Calculations on AuCuCa₂N in P4/mmm with HSE06 yield a bulk elastic modulus of 72 GPa. With PBEsol, we obtain for ordered Sr₀.₅Ba₀.₅O₂ in C2/m a bulk elastic modulus of 80 GPa. Calculations on Cu₄NbMg in F-43m with PBEsol yield a bulk elastic modulus of 146 GPa. Calculations on Zr2Al3Ge in Pmm2 with MACE-MPA-0 (machine-learned potential) yield a bulk elastic modulus of 116 GPa.